{"formula": "CoNi3", "sg": "P63/mmc, No. 194", "xc": "OFR2", "formation energy from the elements [eV per atom]": 0.02}